First-principles data

## (001)-oriented Fe₂Ir surface in Cmcm, orthorhombic, 8.0 Å film
DFT (r2SCAN) results
remark: not the ground state; doubtful
work function Φ: 4.96 eV

## (101)-oriented CaY₄Pt₅ surface in P4/mmm, tetragonal, 6.8 Å film
DFT (r2SCAN) results
work function Φ: 3.59 eV

## K2AlF6, (10-10) film, about 10 Å thick (on the ordered crystal's own axes), with Rb for the outermost K
DFT (PBEsol) results
work function Φ: 6.96 eV

## (100)-oriented B11 TiAu surface in P4/nmm, tetragonal, 9.9 Å film
DFT (PBEsol) results
work function Φ: 3.87 eV

## (101)-oriented Hf₄TaN₄ surface in I4/m, tetragonal, 11.4 Å film
hybrid DFT (HSE06) results
work function Φ: 3.31 eV

## TiSe, (112̄0) slab, about 8 Å thick
hybrid DFT (HSE06) results
remark: doubtful: this k-mesh is coarse for a metal
work function Φ: 3.66 eV

## Sc4ZrAg5 in P4/mmm, (110) surface, 4.7 Å film
r²SCAN+D3(BJ)-ATM results
work function Φ: 3.64 eV

## (010)-oriented HfPd₈Al₂ surface in Immm, orthorhombic, 10.3 Å film
MS-B86bl results
work function Φ: 4.38 eV

## (010)-oriented Pd₄Cu₃In₂ surface in C2/m, monoclinic, 4.0 Å film
DFT (PBEsol) results
work function Φ: 4.77 eV

## Ni5CuAl4 in P4/mmm, (110) surface, 4.1 Å film
DFT (r2SCAN) results
work function Φ: 4.77 eV

## PtCoGe, (010) slab, about 9 Å thick (on the ordered crystal's own axes)
optB88-vdW results
work function Φ: 5.13 eV

## VSn₂Se₆ in R3̄, rhombohedral, isolated sheet, 2 layers
DFT (LDA) results
work function Φ: 5.86 eV

## VWMoRu in F-43m, (110) surface, 6.5 Å film
r²SCAN+SOC results
work function Φ: 4.76 eV

## TiRh₂, (010) slab, about 8 Å thick
DFT (r2SCAN) results
work function Φ: 4.44 eV

## (100)-oriented LaSnSe surface in I4/mmm, tetragonal, 4.2 Å film
r²SCAN+SOC results
work function Φ: 4.61 eV

## (010)-oriented Sr₂Cu surface in C2/m, monoclinic, 6.4 Å film
DFT (PBEsol) results
work function Φ: 2.81 eV